Simulation summary

According to r2SCAN+D4, tetragonal Ag1 Ga1 Mg2 S4 [I-42m, No. 121] has an average electron effective mass of 0.24 m0.
At the N12-SX level, hexagonal H6 Hf1 K2 [P-62m, No. 189] ((0001) biaxial strain, ε = +1.5%) shows a calculated Eg of 5.0 eV.